Simulation summary

According to BLYP, GaAlB2P4 [Pm] has a computed energy gap of 0.92 eV.
According to CAM-B3LYP, SnSiO4 [Cmmm] has a computed energy gap of 7.39 eV.
At the rSCAN level, hexagonal RbScTe₂ [No. 194] (same cell size and shape as RbYTe₂) shows a computed energy gap of 1.43 eV.
According to PBEsol, orthorhombic Ta₂WMoC₄ [No. 38] has a computed energy gap of 0.00 eV.
At the HSE06 level, rhombohedral W₂TiSi₂C₅ [No. 160] (+3% [0001] uniaxial strain) shows a computed energy gap of 0.00 eV.
At the vdW-DF3-opt1 level, delafossite YCuO2 [R-3m] (-2% biaxial strain in the (11-20) plane) shows a computed energy gap of 2.55 eV. In the lab, unstrained YCuO2 (phase not stated) shows an optical gap of 3.5 eV.
According to HSE06, orthorhombic TaTiSi₄ [No. 38] has a computed energy gap of 0.00 eV.
According to HSE06, orthorhombic TiVTa₂O₈ [No. 44] (remark: doubtful) has a computed energy gap of 0.83 eV.